Task: estimate the PBEsol on r2SCAN geometries result for dissolved Ti in MoP (P-6m2) (rich limits set by the pure elements or spontaneous vacancies, ignoring other compounds) (remark: not checked against measurements).
Answer: Mo-rich equilibrium activation enthalpy of interstitial diffusion, with its most stable site as the zero of energy 7.19 eV and P-rich equilibrium activation enthalpy of interstitial diffusion, with its most stable site as the zero of energy 8.71 eV

Task: estimate the RPBE on r2SCAN geometries result for solute Li atoms in TiSi (No. 62) (rich limits from the elemental reference phases or the onset of spontaneous vacancy formation, neglecting secondary compound phases) (remark: not checked against measurements).
Answer: Ti-rich equilibrium activation enthalpy of interstitial diffusion, with its most stable site as the zero of energy 3.74 eV and Si-rich equilibrium activation enthalpy of interstitial diffusion, with its most stable site as the zero of energy 3.80 eV

Q: What does optB86b-vdW on r2SCAN geometries give for solute Cd atoms in NbN (No. 187) (rich limits from the elemental reference phases or the onset of spontaneous vacancy formation, neglecting secondary compound phases) (remark: not checked against measurements; a structure wasn't relaxed in its final electronic state; a lower, disordered structure isn't counted; this route is in doubt)?
A: The Nb-rich equilibrium activation enthalpy of interstitial diffusion, with its most stable site as the zero of energy is 10.50 eV and the N-rich equilibrium activation enthalpy of interstitial diffusion, with its most stable site as the zero of energy is 13.17 eV.

Q: What does DFT-r2SCAN give for solute Cr atoms in V$_{2}$N (No. 162) (rich limits from the elemental reference phases or the onset of spontaneous vacancy formation, neglecting secondary compound phases) (remark: not checked against measurements)?
A: The V-rich equilibrium activation enthalpy of interstitial diffusion, with its most stable site as the zero of energy is 4.84 eV and the N-rich equilibrium activation enthalpy of interstitial diffusion, with its most stable site as the zero of energy is 6.49 eV.

Task: estimate the DFT-r2SCAN result for solute Ag atoms in Mo$_{2}$C (No. 60) (rich limits from the elemental reference phases or the onset of spontaneous vacancy formation, neglecting secondary compound phases) (remark: not checked against measurements).
Answer: Mo-rich equilibrium activation enthalpy of interstitial diffusion, with its most stable site as the zero of energy 4.85 eV and C-rich equilibrium activation enthalpy of interstitial diffusion, with its most stable site as the zero of energy 5.10 eV

Task: estimate the optB86b-vdW on r2SCAN geometries result for solute Cr atoms in NiSi (No. 62) (rich limits from the elemental reference phases or the onset of spontaneous vacancy formation, neglecting secondary compound phases) (remark: not checked against measurements).
Answer: Ni-rich equilibrium activation enthalpy of interstitial diffusion, with its most stable site as the zero of energy 3.41 eV and Si-rich equilibrium activation enthalpy of interstitial diffusion, with its most stable site as the zero of energy 4.27 eV

Task: estimate the RPBE on r2SCAN geometries result for solute Sc atoms in WN (No. 221) (rich limits from the elemental reference phases or the onset of spontaneous vacancy formation, neglecting secondary compound phases) (remark: not checked against measurements; this route is in doubt).
Answer: W-rich equilibrium activation enthalpy of interstitial diffusion, with its most stable site as the zero of energy 6.87 eV and N-rich equilibrium activation enthalpy of interstitial diffusion, with its most stable site as the zero of energy 6.87 eV

Q: What does DFT-r2SCAN give for solute Pt atoms in WC (No. 187) (rich limits from the elemental reference phases or the onset of spontaneous vacancy formation, neglecting secondary compound phases) (remark: not checked against measurements)?
A: The W-rich equilibrium activation enthalpy of interstitial diffusion, with its most stable site as the zero of energy is 10.46 eV and the C-rich equilibrium activation enthalpy of interstitial diffusion, with its most stable site as the zero of energy is 10.92 eV.

Q: What does RPBE on r2SCAN geometries give for solute Na atoms in TaN (No. 187) (rich limits from the elemental reference phases or the onset of spontaneous vacancy formation, neglecting secondary compound phases) (remark: not checked against measurements; a structure wasn't relaxed in its final electronic state)?
A: The Ta-rich equilibrium activation enthalpy of interstitial diffusion, with its most stable site as the zero of energy is 10.18 eV and the N-rich equilibrium activation enthalpy of interstitial diffusion, with its most stable site as the zero of energy is 12.07 eV.

Task: estimate the optB86b-vdW on r2SCAN geometries result for dissolved Ag in Hf (P63/mmc) (remark: the same calculation in r2SCAN missed its lab check; this route is in doubt).
Answer: Q$_{int}$ (equilibrium, from the most stable site) 3.34 eV

Task: estimate the optB86b-vdW on r2SCAN geometries result for solute Nb atoms in ZrC (No. 225) (rich limits from the elemental reference phases or the onset of spontaneous vacancy formation, neglecting secondary compound phases) (remark: not checked against measurements).
Answer: Zr-rich equilibrium activation enthalpy of interstitial diffusion, with its most stable site as the zero of energy 10.17 eV and C-rich equilibrium activation enthalpy of interstitial diffusion, with its most stable site as the zero of energy 11.36 eV

Q: What does optB86b-vdW on r2SCAN geometries give for solute Rh atoms in IrSi (No. 62) (rich limits from the elemental reference phases or the onset of spontaneous vacancy formation, neglecting secondary compound phases) (remark: not checked against measurements)?
A: The Ir-rich equilibrium activation enthalpy of interstitial diffusion, with its most stable site as the zero of energy is 3.61 eV and the Si-rich equilibrium activation enthalpy of interstitial diffusion, with its most stable site as the zero of energy is 4.90 eV.